formula	symmetry	case	method	remark	binding energy to the dislocation (positive = attractive) at a Fermi level 0.23 eV above the VBM [eV]	binding energy to the dislocation (positive = attractive) at a Fermi level 0.73 eV above the VBM [eV]
Si (elemental silicon)	Fd$\bar{3}$m	B interstitial at the perfect 60° dislocation, Burgers vector 1/2⟨110⟩, line along ⟨110⟩, glide plane (111), core structure: glide set, with a 5/7 ring and its core atoms paired along the line, one defect per 15.4 Å of line	HSE06 on r²SCAN geometries	the same calculation in r2SCAN missed its lab check	1.81	2.49